* clean tungsten (110) surface, HfCl4 adsorbed on a full inhibitor layer of imidazole (bound by imidazole → C3H3N2* + ½ H2; 6.1 per nm²), less one molecule per cell,, supercell area of 1.48 nm²: r2SCAN+rVV10 (remark: not checked against measurements; the inhibitors move aside, over an unknown barrier) non-dissociative adsorption energy (negative if bound) -1.46 eV
* clean ruthenium (0001) surface, Si(NCO)4 adsorbed on a full inhibitor layer of (dimethylamino)trimethylsilane (bound by SiMe3(NMe2) → SiC5H14N* + ½ H2; 1.9 per nm²), supercell area of 1.57 nm²: r2SCAN+rVV10 (remark: not checked against measurements) non-dissociative adsorption energy (negative if bound) -0.56 eV